At the DFT-HSE06 level, ordered Mg0.25Zn0.75O in P3m1 shows a magnetic moment per atom of 0.0 Bohr magnetons per atom.